TiZrCS in P-3m1 by r²SCAN → real permittivity ε′ at 633 nm 0.33, Im(ε) at 633 nm 13